Simulation summary

We ran r2SCAN+rVV10 on Ti2Ni-type PdMg2 and found that its signed spin polarisation of the current (majority +, minority −) is 0.00 %, its root-mean-square Fermi speed ⟨v_F²⟩^(1/2) is 5.87 10⁵ m/s, its minimum plasma frequency over all directions is 4.32 eV, its product of bulk resistivity and electron mean free path is 17.0 10⁻¹⁶ Ω m², its ρ × λ (best axis) is 17.0 10⁻¹⁶ Ω m² and its ρ × λ (worst-case axis) is 17.0 10⁻¹⁶ Ω m².

When PbAl5Ba5 [#187] is calculated with r2SCAN, the signed spin polarisation of the current (majority +, minority −) is 0.00 %, the minimum plasma frequency over all directions is 2.07 eV, the plasma frequency maximized over polarization directions is 2.36 eV, the product of bulk resistivity and electron mean free path is 51.4 10⁻¹⁶ Ω m², the ρ × λ (best axis) is 48.4 10⁻¹⁶ Ω m² and the ρ × λ (worst-case axis) is 58.7 10⁻¹⁶ Ω m².

When Nb3Se4 [#176] is calculated with r2SCAN, the signed spin polarisation of the current (majority +, minority −) is 0.00 %, the minimum plasma frequency over all directions is 0.54 eV, the plasma frequency maximized over polarization directions is 2.80 eV, the product of bulk resistivity and electron mean free path is 47.0 10⁻¹⁶ Ω m², the ρ × λ (best axis) is 17.5 10⁻¹⁶ Ω m² and the ρ × λ (worst-case axis) is 296.2 10⁻¹⁶ Ω m².

When A15 AuZr3 [#223] is calculated with r2SCAN, the signed spin polarisation of the current (majority +, minority −) is 0.00 %, the minimum plasma frequency over all directions is 3.67 eV, the plasma frequency maximized over polarization directions is 3.67 eV, the product of bulk resistivity and electron mean free path is 14.0 10⁻¹⁶ Ω m², the ρ × λ (best axis) is 14.0 10⁻¹⁶ Ω m² and the ρ × λ (worst-case axis) is 14.0 10⁻¹⁶ Ω m².

We ran r2SCAN on Cr5B2P [#140] and found that its signed spin polarisation of the current (majority +, minority −) is -20 %, its minimum plasma frequency over all directions is 2.70 eV, its plasma frequency maximized over polarization directions is 2.86 eV, its product of bulk resistivity and electron mean free path is 14.8 10⁻¹⁶ Ω m², its ρ × λ (best axis) is 14.4 10⁻¹⁶ Ω m² and its ρ × λ (worst-case axis) is 15.9 10⁻¹⁶ Ω m².

When CuMgY4 [#216] is calculated with r2SCAN, the signed spin polarisation of the current (majority +, minority −) is 10 %, the minimum plasma frequency over all directions is 1.13 eV, the plasma frequency maximized over polarization directions is 1.13 eV, the product of bulk resistivity and electron mean free path is 47.8 10⁻¹⁶ Ω m², the ρ × λ (best axis) is 47.8 10⁻¹⁶ Ω m² and the ρ × λ (worst-case axis) is 47.8 10⁻¹⁶ Ω m².

When CsCl-type NiMn is calculated with r2SCAN, the signed spin polarisation of the current (majority +, minority −) is 80 %, the minimum plasma frequency over all directions is 6.34 eV, the plasma frequency maximized over polarization directions is 6.34 eV, the product of bulk resistivity and electron mean free path is 10.0 10⁻¹⁶ Ω m², the ρ × λ (best axis) is 10.0 10⁻¹⁶ Ω m² and the ρ × λ (worst-case axis) is 10.0 10⁻¹⁶ Ω m².

We ran r2SCAN on RuSb [Pnma] and found that its signed spin polarisation of the current (majority +, minority −) is 0.00 %, its minimum plasma frequency over all directions is 3.09 eV, its plasma frequency maximized over polarization directions is 4.55 eV, its product of bulk resistivity and electron mean free path is 12.5 10⁻¹⁶ Ω m², its ρ × λ (best axis) is 9.2 10⁻¹⁶ Ω m² and its ρ × λ (worst-case axis) is 15.9 10⁻¹⁶ Ω m².

When Ta2HfTe6 [#12] is calculated with r2SCAN+rVV10, the signed spin polarisation of the current (majority +, minority −) is 0.00 %, the root-mean-square Fermi speed ⟨v_F²⟩^(1/2) is 3.39 10⁵ m/s, the minimum plasma frequency over all directions is 0.78 eV, the product of bulk resistivity and electron mean free path is 45.4 10⁻¹⁶ Ω m², the ρ × λ (best axis) is 24.5 10⁻¹⁶ Ω m² and the ρ × λ (worst-case axis) is 204.4 10⁻¹⁶ Ω m².

We ran r2SCAN+rVV10 on CsCl-type MgRh [Pm-3m] and found that its signed spin polarisation of the current (majority +, minority −) is 0.00 %, its root-mean-square Fermi speed ⟨v_F²⟩^(1/2) is 8.12 10⁵ m/s, its minimum plasma frequency over all directions is 7.25 eV, its product of bulk resistivity and electron mean free path is 7.7 10⁻¹⁶ Ω m², its ρ × λ (best axis) is 7.7 10⁻¹⁶ Ω m² and its ρ × λ (worst-case axis) is 7.7 10⁻¹⁶ Ω m².

When Zr3GeSi [Cmmm] is calculated with r2SCAN+rVV10, the signed spin polarisation of the current (majority +, minority −) is 0.00 %, the root-mean-square Fermi speed ⟨v_F²⟩^(1/2) is 3.31 10⁵ m/s, the minimum plasma frequency over all directions is 3.24 eV, the product of bulk resistivity and electron mean free path is 14.5 10⁻¹⁶ Ω m², the ρ × λ (best axis) is 12.1 10⁻¹⁶ Ω m² and the ρ × λ (worst-case axis) is 16.5 10⁻¹⁶ Ω m².

When InCd3Au2 [#26] is calculated with r2SCAN, the signed spin polarisation of the current (majority +, minority −) is 0.00 %, the minimum plasma frequency over all directions is 4.92 eV, the plasma frequency maximized over polarization directions is 6.05 eV, the product of bulk resistivity and electron mean free path is 16.4 10⁻¹⁶ Ω m², the ρ × λ (best axis) is 14.3 10⁻¹⁶ Ω m² and the ρ × λ (worst-case axis) is 18.9 10⁻¹⁶ Ω m².

We ran r2SCAN+rVV10 on Ni2Se3 [#163] and found that its signed spin polarisation of the current (majority +, minority −) is 10 %, its root-mean-square Fermi speed ⟨v_F²⟩^(1/2) is 3.31 10⁵ m/s, its minimum plasma frequency over all directions is 2.40 eV, its product of bulk resistivity and electron mean free path is 26.1 10⁻¹⁶ Ω m², its ρ × λ (best axis) is 19.3 10⁻¹⁶ Ω m² and its ρ × λ (worst-case axis) is 31.6 10⁻¹⁶ Ω m².

We ran r2SCAN on Ni3Sc2 [#64] and found that its signed spin polarisation of the current (majority +, minority −) is 0.00 %, its minimum plasma frequency over all directions is 2.58 eV, its plasma frequency maximized over polarization directions is 2.72 eV, its product of bulk resistivity and electron mean free path is 20.1 10⁻¹⁶ Ω m², its ρ × λ (best axis) is 18.3 10⁻¹⁶ Ω m² and its ρ × λ (worst-case axis) is 21.5 10⁻¹⁶ Ω m².

We ran r2SCAN+rVV10 on TiTeS [P3m1] and found that its signed spin polarisation of the current (majority +, minority −) is 0.00 %, its root-mean-square Fermi speed ⟨v_F²⟩^(1/2) is 2.71 10⁵ m/s, its minimum plasma frequency over all directions is 0.54 eV, its product of bulk resistivity and electron mean free path is 53.4 10⁻¹⁶ Ω m², its ρ × λ (best axis) is 38.4 10⁻¹⁶ Ω m² and its ρ × λ (worst-case axis) is 248.2 10⁻¹⁶ Ω m².

When Co3Ta2Ge [#194] is calculated with r2SCAN, the signed spin polarisation of the current (majority +, minority −) is 0.00 %, the minimum plasma frequency over all directions is 1.99 eV, the plasma frequency maximized over polarization directions is 2.20 eV, the product of bulk resistivity and electron mean free path is 18.8 10⁻¹⁶ Ω m², the ρ × λ (best axis) is 18.1 10⁻¹⁶ Ω m² and the ρ × λ (worst-case axis) is 20.4 10⁻¹⁶ Ω m².